First-principles data

Compound; Space group; Case; Theory; Remark; Result
reaction ScHCp2* + H* → ScCp2* + H2* on Al/Sc-terminated Al3Sc(111); -; -; harmonic transition-state theory on rev-vdW-DF2; "this method missed its lab check on barriers; an adsorbate's ring lies on the surface, and has nearly left its metal; only an estimate, as no saddle converged"; "log10(k_f/s⁻¹) at 200 °C, per site at unit coverages 0.2; log10(k_f/s⁻¹) at 300 °C, per site at unit coverages 2.4; log10(k_f/s⁻¹) at 400 °C, per site at unit coverages 4.0"
amorphous GeS2 network; -; reaction S-S + H2O → S-OH + H-S of one molecule with one S-S bond, at a representative 2.06 Å bond whose attacked S binds 1 S and 1 Ge and whose leaving S binds 1 S and 1 Ge at 102° to the bond; PBE0-D3(BJ) on r²SCAN+rVV10 geometries; "a learned potential made the glass; the highest of 2 saddles"; calculated HOMO–LUMO gap of the transition-state cell at Γ 2.59 eV
tetragonal copper dialuminide; I4/mcm; C16-type structure, tensile axis [110], uniaxial stress state; DFT-r2SCAN; -; frequency of the softest non-translational phonon mode in a small supercell under 2.5% tensile strain (negative values denote imaginary modes) 2.20 THz
alpha-aluminum oxide; R-3c; (F_{O}–Ga_{Al}) defect complex, energetically preferred configuration in each charge state; DFT-r2SCAN; "its two charges lie on unlike sites or axes; not checked against measurements"; "charge-state transition level (-1/+1) referenced to the VBM 5.75 eV; pressure coefficient of the energy separation from the VBM up to the (+1/-1) level 31 meV/GPa; ∂(E_CBM − ε(+1/-1))/∂P 19 meV/GPa"
fluorinated monoclinic ZrO2(001), with 7.5 bridging F per nm²; -; Cl atom (bonded to Zr of the surface) of reacted SiMe3Cl (split into C3H9Si (on O) and Cl (on Zr)), coverage 0.93 per nm²; HSE06 ΔSCF on r²SCAN+rVV10 geometries; "not checked against measurements; other products may be lower"; Cl 2p3/2 XPS chemical shift from Cl bound to Si in gas-phase chlorotrimethylsilane (TMSCl) -1.83 eV
pristine Ir(111) slab; -; band of the Mo-Cl stretch of Cl bonded to Mo (one mode per cell) at the reacting site after the step MoOCl4 → MoOCl3* + Cl*, simulation cell of 1.0 nm²; DFT-PBEsol; "such values missed their lab check in r2SCAN+rVV10; the product may have lower forms"; wave number (harmonic) 387 cm⁻¹
gas-phase reaction In(CH3)2I + HI → In(CH3)I2 + CH4; -; -; PBE0-D3(BJ)//ωB97X-D3(BJ); the same calculation in ωB97M-V missed its lab check on activation energies; ΔH‡(298 K) relative to separated reactants on the singlet surface 18.9 kJ/mol
orthorhombic rhodium silicide; Pnma; Co diffusing by the vacancy mechanism, Si sublattice, paired with V_Si, lattice parameters b < a < c, rich limits at the elemental references or the onset of spontaneous vacancy formation, other compounds not considered; RPBE on r²SCAN geometries; "the same calculation in r2SCAN missed its lab check; diffusion in real samples may be far faster"; "activation energy for diffusion including vacancy formation in the rhodium-rich limit 1.59 eV; activation energy for diffusion including vacancy formation in the silicon-rich limit 3.17 eV"
the reaction Hf(NH3)Cp2Cl2* → Hf(HCl)(NH2)Cp2Cl* on Hf/N-terminated HfN(100); -; -; harmonic transition-state theory on optB88-vdW//rev-vdW-DF2; "the same calculation in rev-vdW-DF2 missed its lab check on barriers; the barrier may be far too high, as the path may not begin at the reactant's lowest pose; only an estimate, as no saddle converged"; "log10 k_fwd (s⁻¹) at 200 °C -7.1; log10 k_fwd (s⁻¹) at 300 °C -3.5; log10 k_fwd (s⁻¹) at 400 °C -1.0"
reaction iPr-amd* → CH3CH(CH3)NCCH3* + CH3CH(CH3)N* on Co/Si-terminated CoSi2(110); -; iPr-amd: N,N'-diisopropylacetamidinate; harmonic transition-state theory on r²SCAN+rVV10//rev-vdW-DF2; the same calculation in rev-vdW-DF2 missed its lab check on barriers; "log10 k_fwd (s⁻¹) at 200 °C 6.7; log10 k_fwd (s⁻¹) at 300 °C 7.7; log10 k_fwd (s⁻¹) at 400 °C 8.4; log10 of the reverse rate coefficient in s⁻¹ per surface site at 300 °C, for unit coverages of the reacting species -3.5"
In-Ga-Zn oxide (amorphous, 1:4:1 metal atomic ratio); -; O atom (bonded to 3 Ga and 1 Zn at 1.89 to 2.19 Å), defect-free quenched configuration #3; HSE06 on r²SCAN geometries; "such values missed their lab check; a learned potential made the glass"; oxygen-17 quadrupolar coupling C_Q 2.74 MHz
the reaction MoBr4* → MoBr3* + Br* on Si-terminated Mo3Si(110) precovered with 7.4 Br per nm²; -; 1.35 nm² cell; harmonic transition-state theory on rev-vdW-DF2; "this method missed its lab check on clean surfaces' barriers; may be too fast, as any rise to the separated fragments isn't counted"; "log10 k_fwd (s⁻¹) at 200 °C -10.5; log10 k_fwd (s⁻¹) at 300 °C -6.9; log10 k_fwd (s⁻¹) at 400 °C -4.4; log10 of the reactive sticking coefficient at 300 °C, neglecting site blocking by the layer -20.8"
Cl solute at a symmetric Σ11 (113)/[1-10] tilt boundary in BCC W; -; at interstitial sites, 1.0 atoms nm⁻² of solute; DFT-r2SCAN; -; "nearest-neighbor Cl-W distance (shortest) 2.34 Å; Q_Bader of solute Cl -0.92 e; extra boundary-normal displacement of the grains compared with the clean boundary (positive = expansion) 0.08 Å"
amorphous In2O3; -; "O atom (of a hydroxyl; neighbours In at 2.14 Å (which has 5 O), In at 2.27 Å (6 O), In at 2.42 Å (6 O); H at 1.015 Å; 1.02 Å from the defect) at interstitial H (charge +1; as a hydroxyl; nearest metals In at 2.5 Å, In at 2.6 Å, In at 2.7 Å, In at 2.8 Å and In at 2.9 Å), 1 eV broadening, energy scale calibrated to ZnO's measured peak"; r²SCAN with a full core hole; "not checked against measurements; a learned potential made the glass"; "O K-edge absorption cross section at the 1st of 2 peaks 0.94 Mb; cross section at the 2nd of 2 maxima in the O K-edge NEXAFS 1.60 Mb"
aqueous [AsO(C6H4O2)(OH)]²⁻ ion; -; "trigonal pyramidal, singlet, ligand bound by 1 phenolic O; ligand, in any protonation state: catecholate"; B3LYP-D4/C-PCM with no outer waters; -; "O–H bond length of the H with the most positive partial charge 1.018 Å; zero-point energy correction 266.6 kJ/mol; CN(As) 3"
gas-phase reaction Ti(NH2)3I + NH3 → Ti(NH2)4 + HI; -; -; collision-limit rate theory on r²SCAN-D4//ωB97X-D3(BJ); "the same calculation in ωB97M-V missed its lab check on rates; no saddle was found, and the real rate may be far lower"; "upper bound on log10(k_∞/cm³ molecule⁻¹ s⁻¹) at 100 °C -22.9; upper bound on log10(k_∞/cm³ molecule⁻¹ s⁻¹) at 200 °C -19.9; upper bound on log10(k_∞/cm³ molecule⁻¹ s⁻¹) at 300 °C -17.9; upper bound on log10(k_∞/cm³ molecule⁻¹ s⁻¹) at 400 °C -16.5"